Simulation summary

InGaZnO$_4$ [No. 10], Zn$_{Ga}$ defect, Ga and Zn ordered in rows, charge +1, spin 1, about Cs symmetry, nucleus: Zn with 5 O at 1.93 to 2.18 Å, part of the defect, 2.07 Å from the atom with the most spin / DD-PBE0 on HSE06 geometries (remark: the isotropic part lacks core polarization) / a$_{iso}$(⁶⁷Zn): -13.0 MHz / b(⁶⁷Zn) (hyperfine convention A∥ = a + 2b): 0.47 MHz